Simulation summary

With r2SCAN, we obtain for a neutral Ge interstitial in SnGeO2 (P4/nmm) (32 atoms/cell) a calculated HOMO-LUMO energy gap ΔE_HL of 0.000 eV. Calculations on TiLi2K2Se4 (C222) with MACE-MPA-0 (machine-learned potential) yield a cell volume per atom of 29 A^3/atom. Calculations on CuRh3 (R-3m) with PET-OMAD-S (machine-learned potential) yield a cell volume per atom of 13 A^3/atom. Calculations on P incorporated on the B sublattice in Pt3B (P6_322) (1 out of 6) with HSE06 (remark: doubtful: it includes the strain energy of another functional's geometry) yield a substitution energy E_sub of 0.1 eV. With PBEsol, we obtain for the (010) MnAgO2 surface (C2/m) (8.6 Å thick film) (remark: not the ground state) a work function Φ of 3.9 eV. Calculations on neutral antisite Mg on the Ti sublattice in Ti2Mg2SrO7 (Imm2) (pure-element reservoirs, 24-atom supercell) with HSE06 (remark: doubtful: it includes the strain energy of another functional's geometry) yield a ΔE_f of 7.0 eV. Calculations on a neutral vacancy on the Sb sublattice (site 3 of 3) in Al3InPSb3 (Pmm2) (pure-element reservoirs, 32-atom supercell) with PBEsol yield a ΔE_f of 3.3 eV. Calculations on Cu2Pd3Ni3Pt4 (I4/mmm) with PBEsol yield a near-Fermi-level density of states (DOS, window half-width ≈ 0.4 eV) of 1.362 states/eV per atom, a degree of spin polarisation around E_F of -28.40 %, a modulus of rigidity (Hill average) of 76.21 GPa, an E_VRH of 205.2 GPa, an ω_max(Γ) of the simulation cell of 248.3 cm⁻¹ and a largest on-site spin moment of 0.801 μ_B.